Computed values

With r²SCAN+rVV10//rev-vdW-DF2, we obtain for CH3CH(CH)NC(CH3)NCH(CH2)CH3* → CH3CH(CH)NC(CH3)NCH(CH)CH3* + H* on Co(0001) (remark: the same calculation in rev-vdW-DF2 missed its lab check; its magnetic state may differ from rev-vdW-DF2's) an activation barrier relative to the adsorbed reactant of 0.76 eV.

With rev-vdW-DF2, we obtain for the SiHCl2 adsorbate on the Co/Si-terminated CoSi2(110) facet a net Bader charge of the adsorbate of -0.15 e, an adsorbate-induced work function change, one adsorbate per 1.21 nm² of 0.14 eV and a harmonic ν_max of the adsorbate of 1609 cm⁻¹.